Calculated properties

CuAl₂Se₄ (space group I-42m, no. 121) | r2SCAN | total magnetic moment per atom: 0.00 μB/atom
ordered Mg₀.₂₅Zn₀.₇₅As (space group P2₁, no. 4) | r²SCAN+rVV10 | total magnetic moment per atom: 0.00 μB/atom
Zn₃Sn₃Sb₆O₁₆ (space group Pccm, no. 49) | r2SCAN | total magnetic moment per atom: 0.00 μB/atom
NaSr₄Ni₆Cd (space group P-3m1, no. 164) | r²SCAN+rVV10 (remark: the magnetic order is undecided) | total magnetic moment per atom: 0.17 μB/atom
TlIn₃O₃(OH)₅F (space group Pmn2₁, no. 31) | HSE06+D3 | total magnetic moment per atom: 0.00 μB/atom
Ca₃Sc₇Pt₉ (space group R3m, no. 160) | r2SCAN | total magnetic moment per atom: 0.00 μB/atom
Cs₆Ag₃Ta₂SbTe₁₂ (space group Fddd, no. 70) | r²SCAN+rVV10 | total magnetic moment per atom: 0.00 μB/atom
PdCu2Al3 (space group P-3m1) | r2SCAN | total magnetic moment per atom: 0.00 μB/atom
LaLu₃Cr₆O₂₄ (space group C2, no. 5) | r2SCAN | total magnetic moment per atom: 0.00 μB/atom
Ta₂Mo₇S₂ (space group I4/mmm, no. 139) | r²SCAN+rVV10 | total magnetic moment per atom: 0.00 μB/atom
Ca₁₅Zn₄GeO₂₀ (space group P1, no. 1) | r²SCANh | total magnetic moment per atom: 0.00 μB/atom
ScZr6TaC8 (space group Fm-3m) | r2SCAN | total magnetic moment per atom: 0.00 μB/atom
LiNi₂Sn₂ (space group P-3m1, no. 164) | r2SCAN | total magnetic moment per atom: 0.00 μB/atom
Nb₉Se₂S₂ (space group C2/m, no. 12) | r2SCAN | total magnetic moment per atom: 0.00 μB/atom
Y₁₃Hf₁₆N₃₀ (space group P-3m1, no. 164) | r2SCAN | total magnetic moment per atom: 0.00 μB/atom
CaAg₃Nb₁₁O₃₀ (space group R3, no. 146) | r2SCAN | total magnetic moment per atom: 0.00 μB/atom